DFT results

| Crystal | Symmetry | System | Theory | Remark | Result |
|---|---|---|---|---|---|
| dissociative electron ionisation of an isolated AsOCl molecule into AsO⁺, atomic chlorine and 2 outgoing electrons | - | - | CCSD(T)//ωB97X-D3(BJ) | not checked against measurements | thermodynamic threshold energy at 0 K 11.65 eV |
| LaPd | Cmcm, No. 63 | - | TASK | not checked against measurements | ρλ along the a axis at constant λ 12.7 ×10⁻¹⁶ Ω m²; (ρ₀λ)_b, constant mean free path 16.6 ×10⁻¹⁶ Ω m²; ρλ along the c axis at constant λ 9.07 ×10⁻¹⁶ Ω m²; (ρ₀λ)_avg, average over transport directions, constant mean free path 12.0 ×10⁻¹⁶ Ω m² |
| Al(110) + 6.7 S/nm² (adsorbed on the bare surface) | - | reaction H2S(g) → S(surface) + H2(g), 0.90 nm² surface cell | RPBE//r2SCAN+rVV10 | r2SCAN+rVV10 missed its lab check; a rebuilt layer, which a real surface needn't reach | average reaction energy from zero to this coverage -1.47 eV |
| 4H-SiC | - | Si vacancy paired with Mg incorporated on the Si sublattice ($\mathrm{V_{Si}}$–$\mathrm{Mg_{Si}}$), 4H polytype, charge +1, spin 3/2, on the quasi-cubic site of Si and the quasi-cubic site of Si, about C1 symmetry, nucleus: Si with 4 C at 1.85 to 1.90 Å, 1.85 Å from the atom with the most spin | PBEsol on HSE06 geometries | a state with opposed spins is lower; the ground state is unsure | N↑ − N↓ in the atom's Voronoi cell 0.022 electrons |
| *CH$_3$OH → *CH$_3$O + *H on t-WSi$_2$(112) (tetragonal phase, Si-terminated) | - | - | harmonic transition-state theory on r2SCAN+rVV10//rev-vdW-DF2 | the same calculation in rev-vdW-DF2 missed its lab check on barriers | log10 k$_{fwd}$ (s⁻¹) at 200 °C 9.3; log10 k$_{fwd}$ (s⁻¹) at 300 °C 9.9; log10 k$_{fwd}$ (s⁻¹) at 400 °C 10.3; lg(k$_{rev}$/s⁻¹) at 300 °C, site-normalised, unit coverages -4.0; base-10 logarithm of the reactive sticking coefficient at 300 °C -0.1 |
| gaseous InI2 | - | name: indium diiodide | ωB97M-V without VV10//ωB97X-D3(BJ) | - | molecular dipole moment 1.80 D |
| the gas-phase dissociative electron attachment e⁻ + O3 → O2⁻ + O | - | parent molecule: ozone | B2GP-PLYP-D3(BJ)//ωB97X-D3(BJ) | not checked against measurements | thermodynamic threshold energy at 0 K -0.17 eV |
| fluorinated monoclinic ZrO2(-111), with 18.0 F per nm² | - | reaction Zr* + 4 F* + 3 Ga(NMe2)3(g) → Zr vacancy + ZrF(NMe2)3(g) + 3 GaF(NMe2)2(g) at a top Zr atom (originally bonded to already come out onto the surface, 6.4 Å from its site, and has 6 F), in a rebuilt form of the surface, 1.33 nm² cell | RPBE//r2SCAN+rVV10 | r2SCAN+rVV10 missed its lab check on which materials etch; the surface has many rebuilt forms, and lower ones may exist; the surface is metastable, as it has a lower form | overall reaction energy per removed atom 2.01 eV |
| Ir | Fm-3m, No. 225 | freestanding 1.16-nm-thick (100)-oriented thin film, slab of 6 atomic layers, ordered F adlayer (6.7 atoms/nm²) on the top surface | r²SCAN | this method missed its lab check on elements' work functions | electron work function W, mean of the top and bottom sides 6.04 eV |
| CuAl$_2$ | I4/mcm, No. 140 | freestanding 1.7-nm-thick (100)-oriented thin film, 17-layer slab, Al-terminated on both sides, outermost Al–Al interlayer spacing 1.09 Å before relaxation, transport along [010] at 300 K | PBEsol on rescaled r2SCAN geometries | not checked against measurements | width-normalised Sharvin conductance G$_{Sh}$/W 18.1 G₀/nm; ballistic Landauer conductance per cross-sectional area G/A 0.822 ×10¹⁵ S/m²; specific ballistic conductance (G/A) divided by its bulk value 0.861; electrical conductivity normalized to the bulk value for the same constant relaxation time 0.759 |
| dissociative electron ionisation of an isolated SiFCl$_2$ molecule giving neutral SiCl$_2$, F⁺ and 2 outgoing electrons | - | - | PBE0-D3(BJ)//ωB97X-D3(BJ) | not checked against measurements | thermodynamic threshold energy at 0 K 22.06 eV |
| Gd,Ce-codoped t-Hf$_{0.5}$Zr$_{0.5}$O$_2$ (P42/nmc) with 6.25% Gd and 3.12% Ce on the cation sublattice and 1.56% of O sites vacant for charge compensation | - | fully relaxed, single Zr$_{15}$Hf$_{14}$Gd$_2$CeO$_{63}$ SQS | GGA-PBEsol | the same calculation in r2SCAN+rVV10 missed its lab check | average clamped static dielectric constant 47.8; smallest principal static relative permittivity, strain-clamped 24.1; intermediate principal clamped static permittivity ε^S 47.5; largest principal static dielectric constant at fixed strain 71.7 |